In2NaCsTe4 (P4/mcc) | r2SCAN+rVV10 | density: 5.39 g/cc | energy above the lowest-energy combination of other phases: 9 meV/atom | crystal binding energy relative to isolated atoms: 2.97 eV atom⁻¹
ScSbO4 (Cmmm) | r2SCAN | density: 5.38 g/cc | energy above the lowest-energy combination of other phases: -83 meV/atom | crystal binding energy relative to isolated atoms: 5.54 eV atom⁻¹
MgHfTiZnAl4 (Pmm2), spin-orbit: if heavy | Ziman's formula (on r2SCAN's electron-phonon coupling, with PBEsol's spin-orbit correction) | phonon-limited TCR at room temperature (r2SCAN, including any SOC correction): 0.393 % per K
BeSiS3 (C222_1), temperature: 300 | HSE06 | c-axis lattice thermal conductivity at room temperature from the Boltzmann transport equation with HSE06: 27.37 W/mK
WC-type ruthenium monoboride, (20-21) face | r2SCAN | specific surface energy: 3.08 J/m2
WVO4 (P2_1/c) | r2SCAN+U | density: 7.56 g/cc | energy above the lowest-energy combination of other phases: 26 meV/atom | electronic density of states at the Fermi level N(EF): 0.03 per eV per atom
Al6Ga6MgTb4 (Im-3m) | r2SCAN | density: 6.27 g/cc | energy above the lowest-energy combination of other phases: 17 meV/atom | electronic density of states at the Fermi level N(EF): 0.42 per eV per atom
Be2Zr2C3 (R-3m) | r2SCAN | magnetic moment: 0.00 μB per atom
rhombohedral Bi2Te3 (R-3m) | vdW-DF-cx | density: 7.84 g/cc | energy above the lowest-energy combination of other phases: -54 meV/atom [measured: density 7.857 g/cm³ (tellurobismuthite, calculated from X-ray cell)]
NiTc3Sc4 (Im-3m) | r2SCAN | V/N: 16.5 Å^3/atom
Sn4CuK3 (Pmmn), (110) face | r2SCAN | specific surface energy: 0.22 J/m2
Nb2Ga2Li2O9 (P-3c1) | HSE06 | V/N: 10.6 Å^3/atom
TaIrK2O6 (Fm-3m), (110) face | r2SCAN | specific surface energy: 1.32 J/m2
AlBe2CuS4 (I-4) | HSE06 | calculated band gap Eg: 3.45 eV
Bi2Ir3S2 (R-3m) | r2SCAN | magnetic moment: 0.00 μB per atom
MnZnS2 (P-4m2), temperature: 300 | Boltzmann equation in r2SCAN (remark: without scattering by spins) | r2SCAN direction-averaged lattice thermal conductivity κL at room temperature: 22.8 W/mK | κ_lat along the lowest-conductivity axis (T = 300 K, BTE, r²SCAN): 21.94 W/mK | ratio of maximum to minimum directional lattice thermal conductivity at room temperature from the Boltzmann transport equation with the r2SCAN functional: 1.06
Fe4Co2TeSe5 (Pmm2), (110) face | r2SCAN | specific surface energy: 0.79 J/m2
Al2AuKTe4 (I4_1/acd), temperature: 300 | r2SCAN | c-axis κ_lat at room temperature from first-principles Boltzmann transport (r²SCAN): 0.38 W/mK
Cr9O14 (R32) | r2SCAN+U | rigidity modulus: 77 GPa | Young's modulus E: 203 GPa
SnMgLi2Te4 (I-4) | Meep, on r2SCAN+rVV10 with the gap of HSE06 | wire grid polarizer contrast ratio at 248 nm: 49.5 dB | wire-grid transmittance T at λ = 248 nm: 39 %
Os2GeSi2 (Pbcn) | r2SCAN | energy above the lowest-energy combination of other phases: 46 meV/atom | crystal binding energy relative to isolated atoms: 6.18 eV atom⁻¹
CoAl5(BO3)6 (P-1), temperature: 300 | HSE06 | κL along the highest-κL direction (BTE, HSE06, 300 K): 34.97 W/mK | Tr(κL)/3 of the isotope-pure crystal at room temperature from the phonon Boltzmann equation with HSE06: 33.48 W/mK | τ_4ph⁻¹/τ_tot⁻¹ for heat-carrying phonons at room temperature (HSE06, Boltzmann equation): 2.2 % | phonon mean free path at 50% cumulative lattice thermal conductivity at room temperature (BTE, HSE06): 53.4 nm | κL along a at room temperature (HSE06, BTE): 34.58 W/mK | lattice thermal conductivity along the b axis at room temperature from the Boltzmann transport equation with HSE06: 34.95 W/mK
WFeBaKO5F (C2), temperature: 300 | r2SCAN+U (remark: without scattering by spins) | maximum directional κL at room temperature from the r2SCAN+U phonon Boltzmann transport equation: 3.78 W/mK | orientation-averaged κph at room temperature with all elements monoisotopic (Boltzmann transport, r2SCAN with a Hubbard U correction): 3.10 W/mK | a-axis lattice thermal conductivity κ_lat at room temperature (r2SCAN+U, phonon BTE): 3.77 W/mK | lattice thermal conductivity along the b axis at room temperature (BTE, r2SCAN+U): 2.42 W/mK | phonon thermal conductivity in the c direction at room temperature from the BTE with r2SCAN+U force constants: 3.36 W/mK
WMoSe3S (Pmn21) | r2SCAN+rVV10 | formation energy from the elements: -0.75 eV atom⁻¹
BeZnSiTe4 (I-4) | HSE06 | formation energy from the elements: -0.34 eV atom⁻¹
LiSr2AgB2S6 (P21/c) | r2SCAN | rigidity modulus: 15 GPa | Young's modulus E: 40 GPa
Ni3V11Sc2 (P4/mmm) | PBEsol | V/N: 13.3 Å^3/atom
ZnSc3B4 (Pmmm) | r2SCAN | formation energy from the elements: -0.75 eV atom⁻¹
Zn3MgS4 (P-43m), temperature: 300 | r2SCAN | lattice contribution to the thermal conductivity at room temperature, maximized over direction (Boltzmann equation, r2SCAN functional): 18.67 W/mK | isotopically pure average lattice thermal conductivity at room temperature (r2SCAN, BTE): 19.37 W/mK | 4-phonon to total scattering rate ratio for heat-carrying modes (phonon BTE, r2SCAN, 300 K): 11.2 % | phonon MFP at 50% of cumulative κL at room temperature from the Boltzmann transport equation with r2SCAN: 266.6 nm | r2SCAN-BTE κl ∥ a at room temperature: 18.67 W/mK | κph(300 K) parallel to b from the Peierls–Boltzmann equation at the r²SCAN level: 18.67 W/mK
Y3NaSe4 (Pm-3m) | r2SCAN | V/N: 24.0 Å^3/atom
LiK7Te (P-6m2) | phonons alone in PBEsol, at 300 K | 300 K mean free path of conduction electrons: 24.1 nm
GaZr3N2 (P63/mmc) | r2SCAN | formation energy from the elements: -1.48 eV atom⁻¹